At the r2SCAN+rVV10//rev-vdW-DF2 level, the reaction CH2CHCHCH2* → CH2CHCHCH* + H* on Ru(10-15) (remark: not checked against measurements) shows a reaction energy relative to isolated adsorbed species, without coadsorbate interactions of 0.20 eV.
At the ωB97M-V//r2SCAN+rVV10 level, the reaction [C4H10O3P]* + Ru(dmbd)(CO)3 → [C4H10O3P]Ru(dmbd)(CO)2* + CO (Ru(dmbd)(CO)3 = tricarbonyl(2,3-dimethylbutadiene)ruthenium) at a full inhibitor layer of butylphosphonic acid (bound by BuPO3H2 + OH* → PC4H10O3* + H2O; 3.4 per nm²), less one molecule per cell, on amorphous SiO2 with 4.1 OH per nm² (1.45 nm² cell) (remark: not checked against measurements; one patch of a glass that a learned potential made; the reference layer relaxed to a lower form; the slab has a lower form) shows a reaction energy with the products still adsorbed, referenced to the separated reactants of 0.35 eV and a net reaction energy with reactants and products at infinite separation of 0.55 eV.
According to r2SCAN+rVV10, the reaction Ge2H6(g) → GeH3* + GeH3* (dissociative adsorption; GeH3 goes to the Si atom and GeH3 to the Ge atom) at two bonded surface atoms (bare Si and bare Ge) on otherwise H-covered Si(110) (1.25 nm² cell) (remark: not checked against measurements; other bonds change too; the product isn't quite the equation's) has a reaction energy from separated reactants to product of -0.88 eV.
According to r2SCAN+rVV10//rev-vdW-DF2, the reaction CH3CH(CH2)NC(CH3)O* + O* → CH3CH(CH)NC(CH3)O* + OH* on Co(0001) (remark: not checked against measurements) has a reaction energy relative to isolated adsorbed species, without coadsorbate interactions of 0.12 eV.
According to optB88-vdW//r2SCAN+rVV10, the reaction [C6H6N]* + MoCl5 → Cl* + [C6H6N]MoCl4 at a full inhibitor layer of aniline (bound by aniline + OH* → C6H6N* + H2O; 4.2 per nm²), less one molecule per cell, on Cu2O(100) surface bearing 5.6 bridging OH groups per nm², representing the native oxide of copper (1.43 nm² cell) (remark: not checked against measurements) has a reaction energy with the products still adsorbed, referenced to the separated reactants of -0.83 eV and a net reaction energy with reactants and products at infinite separation of -0.30 eV.
At the RPBE//rev-vdW-DF2 level, WOCl4* + SiH3* → WOCl3* + SiH3Cl* on W(110) (remark: this method puts whole depositions too far uphill) shows a reaction energy relative to isolated adsorbed species, without coadsorbate interactions of -0.85 eV.
According to optB88-vdW//r2SCAN+rVV10, the reaction butanal → C4H7O* + H* (by C-H scission) on clean Mo(110) (1.12 nm² cell) (remark: not checked against measurements) has a reaction energy with the products still adsorbed, referenced to the separated reactants of -2.48 eV.
At the HSE06-D3(BJ)//r2SCAN+rVV10 level, the reaction O-H* + Hf(NO3)4 → O-Hf(NO3)3* + HNO3 on amorphous TiO2 with 4.1×10¹⁴ OH/cm² (1.46 nm² cell) (remark: not checked against measurements; one patch of a glass that a learned potential made) shows a reaction energy with the products still adsorbed, referenced to the separated reactants of -1.06 eV, a net reaction energy with reactants and products at infinite separation of -0.27 eV and a desorption energy of the gaseous by-product of 0.78 eV.
According to RPBE//rev-vdW-DF2, conversion of the ring species cyclo[CCCH2CH2CCCH2CH]* to cyclo[CCCH2CHCCCHCH2]* with release of H* onto Ir(211) (remark: not checked against measurements) has a reaction energy relative to isolated adsorbed species, without coadsorbate interactions of -0.09 eV.
At the optB88-vdW//r2SCAN+rVV10 level, the reaction O-H* + MoO2Cl2 → O-MoO2Cl* + HCl at a full inhibitor layer of acetylacetone (enol) (bound by Hacac + OH* → C5H7O2* + H2O; 3.6 per nm²), less one molecule per cell, on amorphous Al2O3 with 7.2 OH per nm² (1.11 nm² cell) (remark: not checked against measurements; one patch of a glass that a learned potential made; the slab has a lower form) shows a reaction energy with the products still adsorbed, referenced to the separated reactants of -1.03 eV and a net reaction energy with reactants and products at infinite separation of -0.84 eV.
According to optB88-vdW//r2SCAN+rVV10, the reaction O-H* + Ru(EtCp)(dmpd) → O-Ru(EtCp)* + Hdmpd (Ru(EtCp)(dmpd) = (2,4-dimethylpentadienyl)(ethylcyclopentadienyl)ruthenium) on β-Si3N4(0001) with 6.0 OH and 6.0 NH per nm² (1.50 nm² cell) (remark: not checked against measurements; the slab has a lower form) has a reaction energy with the products still adsorbed, referenced to the separated reactants of -0.63 eV, a net reaction energy with reactants and products at infinite separation of 0.96 eV and a desorption energy of the gaseous by-product of 1.59 eV.
According to rev-vdW-DF2//r2SCAN+rVV10, the ligand transfer F* + SiCl2(CH3)2 → Cl* + SiFCl(CH3)2, which hands Cl to a top Ga atom (originally bonded to 5 F) on GaF3(01-12) at its fivefold site (2.01 nm² cell) (remark: not checked against measurements; the ligand ends on another atom) has a reaction energy ΔE = E(separated products) − E(separated reactants) of -0.66 eV and a product desorption energy of 0.63 eV.